## Sc2GeTe4 [R-3m, No. 166]
r²SCAN+rVV10 results
formation energy: -1.0 eV/atom

## In5As3Se3 [P31m, No. 157]
DFT-r2SCAN results
formation energy: -0.5 eV/atom

## Cu2CdSn3S8 [R-3m]
r²SCAN+rVV10 results
formation energy: -0.5 eV/atom

## Sc12Cu5Sn [Immm, No. 71]
DFT-r2SCAN results
formation energy: -0.3 eV/atom

## Tb3GaTe2 [Immm, No. 71]
r²SCAN+rVV10 results
formation energy: -1.4 eV/atom

## GdHI2 [P63/mmc]
r²SCAN+rVV10 results
formation energy: -1.4 eV/atom

## MgNi4O8 [R-3m, No. 166]
r²SCAN+U results
formation energy: -1.2 eV/atom

## 4H hexagonal silver
DFT-r2SCAN results
formation energy: 0.0 eV/atom

## Ca2Zn2Te [P-6m2, No. 187], spin polarisation off
DFT-r2SCAN results
formation energy: -0.8 eV/atom

## MgTi4N5 [C2/m, No. 12]
r²SCAN+rVV10 results
formation energy: -1.9 eV/atom

## TbCuAs2 [P4/nmm, No. 129]
DFT-r2SCAN results
formation energy: -1.0 eV/atom

## MnCuAl2 [I4/mmm, No. 139]
DFT-r2SCAN results
formation energy: -0.2 eV/atom

## AgCd3 [P-6m2, No. 187]
DFT-r2SCAN results
formation energy: 0.0 eV/atom
experiment: AgCd3 (P63/mmc): formation enthalpy -20.6 kJ/mol, or -0.0533 eV/atom (298 K)

## Mg3Ag4Sn [P4/mmm, No. 123]
DFT-r2SCAN results
formation energy: -0.1 eV/atom

## Hf8Nb24BC32 [R3m, No. 160], spin polarisation off
DFT-r2SCAN results
formation energy: -0.7 eV/atom

## NbCrAl [Amm2]
DFT (LDA) results
formation energy: -0.2 eV/atom

## Ti3Re2Pt [P4/mmm, No. 123]
DFT-r2SCAN results
formation energy: -0.7 eV/atom

## DyRu2B [Pnma, No. 62]
DFT-r2SCAN results
formation energy: -0.5 eV/atom

## Y3TaN4 [Cmmm]
r²SCAN+rVV10 results
formation energy: -1.8 eV/atom

## HfSnO3 [Pbam, No. 55]
DFT-r2SCAN results
formation energy: -2.7 eV/atom

## Y2ZrN [Immm, No. 71]
DFT-r2SCAN results
formation energy: -0.9 eV/atom

## In2Se2S [I41md, No. 109]
HSEsol results
formation energy: -0.6 eV/atom

## SrPtBi2 [P4/nmm, No. 129]
r²SCAN+rVV10 results
formation energy: -0.6 eV/atom

## Mn3NiP2 [Pmc21, No. 26]
DFT-r2SCAN results
formation energy: -0.6 eV/atom